Calculated properties

Task: estimate the RPBE//r2SCAN+rVV10 result for the etch step (*O)2SiF(OH) + HF(g) + H2O(g) → (*O)SiF2(OH) + *OH + H2O(g) (HF breaking the Si-O back bond, with H2O as the proton's relay) on amorphous SiO2 (4.1 OH/nm²) (initial bond lengths at one Si site: Si–F 1.59 Å, Si–O 1.59, 1.61, 1.63 Å, cell area 1.45 nm²) (remark: r2SCAN+rVV10 missed its lab check on barriers; one patch of a glass that a learned potential made; one site of one small amorphous model; the reference surface relaxed to a lower form; the surface is metastable, as it has a lower form).
Answer: activation barrier (from the adsorbed state) 0.64 eV, transition-state energy (relative to the separated reactants) 0.23 eV and reverse barrier (from the adsorbed products) 0.49 eV